According to BEEF-vdW on rev-vdW-DF2 geometries, an ordered monolayer of the carboxylic acid C7HF5O2 (R-COOH → RCOO* + ½ H2, R = pentafluorophenyl) on (110) face of bare tantalum (surface density 4.35 molecules per nm², 2 in each cell) (remark: this kind of calculation missed its lab check; such changes were mostly too negative; a carboxylate has bent over, and binds through its carbon too) has a work function shift ΔΦ on coating of 0.57 eV.
According to rev-vdW-DF2, the band of the symmetric C-H stretch of CH3 bonded to Si (3 modes per cell) at the reacting site after the step SiMe3(NMe2) → SiMe3* + NMe2* on adsorbate-free InAs(110) (1.6 nm² surface cell) (remark: the product may have lower forms) has a mean length of the bonds involved in the stretch of 1.104 Å.
At the r²SCAN-D4/SMD//B3LYP-D4 level, Ge–Ge bond rupture on OH⁻ attack in aqueous medium (germanium represented by the cluster Ge(GeH3)(OH)2–GeH3) (6 extra explicit H2O, [etchant] = 1 M, associative pathway) (remark: this method missed its lab check) shows a complexation free energy at 25 °C (reactant complex minus separated reactants) of -6.4 kJ mol⁻¹, a ΔG‡(TS1) vs. separated reactants (Ge–O formation + H transfer, 25 °C) of 29.3 kJ mol⁻¹, a ΔG for forming the first intermediate, an adduct, from the separate reactants at 25 °C of 16.4 kJ mol⁻¹, a Gibbs free energy of TS2 (Ge–Ge bond cleavage) relative to the separated reactants at 25 °C of 53.7 kJ mol⁻¹, a ΔG(IM2) relative to isolated reactants (bond cleaved, new group on central atom, T = 25 °C) of 44.1 kJ mol⁻¹ and a ΔG(separated reactants → H-transfer TS3) at 25 °C of 50.6 kJ mol⁻¹.
At the r²SCAN+rVV10 level, a bilayer of MoSiGeN4 (N-Si-N-Mo-N-Ge-N from the bottom) on MoSi2N4 in AbBcBbA CbBaBbC stacking (sites labeled bottom to top, uppercase for anions and lowercase for cations, strained to the same lattice parameter) (remark: not checked against measurements) shows a vacuum-aligned VBM at Γ (upper-side vacuum) of -5.919 eV, a layer 1 character of the valence-band maximum (bottom layer = 1) of 35 %, a layer 2 character of the valence-band maximum (bottom layer = 1) of 65 %, a CBM energy at the K point referenced to the top-surface vacuum level of -4.260 eV, a proportion of the conduction-band-edge state localised in layer 1 from the bottom of 0.00 % and a proportion of the conduction-band-edge state localised in layer 2 from the bottom of 100 %.